Computed values

The reaction Ru(EtCp)2 → C14H17Ru* + H* (by C-H scission; Ru(EtCp)2 = bis(ethylcyclopentadienyl)ruthenium) at a full inhibitor layer of pyridine (bound by pyridine → C5H4N* + ½ H2; 4.6 per nm²), less one molecule per cell, on clean molybdenum (110) surface (1.54 nm² cell) was studied in optB88-vdW//r²SCAN+rVV10 (remark: not checked against measurements; the inhibitors move aside, over an unknown barrier), where its transition-state energy (relative to the separated reactants) equals 0.08 eV, its activation barrier (from the adsorbed state) equals 1.18 eV, its shift of the transition-state energy by the inhibitor (inhibited less uninhibited surface, each at its best site) equals 2.56 eV and its reaction energy (from the separated reactants to the adsorbed products) equals -0.78 eV.